The reaction HfCp(NMe2)3 → C11H22HfN3* + H* (by C-H scission; HfCp(NMe2)3 = (cyclopentadienyl)tris(dimethylamido)hafnium) at a full inhibitor layer of (dimethylamino)dimethyl(octyl)silane (bound by SiMe2(nOct)(NMe2) → SiC12H28N* + ½ H2; 1.9 per nm²), less one molecule per cell, on pristine Ru(0001) (surface cell area 1.57 nm²) was studied in r2SCAN+rVV10 (remark: the reference layer relaxed to a lower form), where its reacting C-H distance at the transition state equals 1.63 Å, its reacting H-Ru distance at the transition state equals 1.70 Å and its reacting C-Ru distance at the transition state equals 2.38 Å.